Simulation summary

crystal; system; functional; remark; result
gas-phase reaction Ir(cod)Cp → Ir(cod) + Cp; cod: 1,5-cyclooctadiene; RPBE//PBE0-D3(BJ); not checked against measurements; reaction enthalpy at 298 K 372.7 kJ/mol
vapor-phase conversion of CuCl into CuHCl2 via HCl oxidative addition; -; PW6B95-D3(BJ)//ωB97X-D3(BJ); "the same calculation in ωB97M-V missed its lab check on transition metals' reaction enthalpies; a species has a lower, rearranged form; a species is a high-lying triplet, not what would really form"; reaction enthalpy at 298 K 171.3 kJ/mol
CrO2Cl2 + HCOOH → CrO2(HCOO)Cl + HCl (gas-phase protonolysis); -; PW6B95-D3(BJ)//ωB97X-D3(BJ); the same calculation in ωB97M-V missed its lab check on transition metals' reaction enthalpies; reaction enthalpy at 298 K 39.7 kJ/mol
the gas-phase reaction CoCp(CO) + Si(OH)(NH2)3 → CoH(OSi(NH2)3)Cp(CO); "second reactant: a molecular model of a silanol on nitride; surface modeled: silicon nitride"; PW6B95-D3(BJ)//ωB97X-D3(BJ); not checked against measurements; reaction enthalpy at 298 K 48.5 kJ/mol
the gas-phase reaction Al(hfac)I2 → Al(hfac)I + I; hfac: hexafluoroacetylacetonate; optB88-vdW//PBE0-D3(BJ); not checked against measurements; reaction enthalpy at 298 K 271.7 kJ/mol
the gas-phase reaction Ti(NEt2)(OMe)3 → TiH(OMe)3 + EtN=CHMe; -; r2SCAN-D4//PBE0-D3(BJ); not checked against measurements; reaction enthalpy at 298 K 173.4 kJ/mol
gas-phase reaction Al(CH3CH(CH2)CH3)3 → Al(CH3CH(CH2)CH3)2(CH3CHCH2) + CH3; -; PBE0-D3(BJ); not checked against measurements; "reaction enthalpy at 298 K 307.1 kJ/mol; reaction entropy at 298 K and 1 bar 183 J/(mol K)"
metathesis reaction SiCl(CH3)3 + AlH3 → SiH(CH3)3 + AlH2Cl in the gas phase; -; PW6B95-D3(BJ)//ωB97X-D3(BJ); not checked against measurements; reaction enthalpy at 298 K -49.9 kJ/mol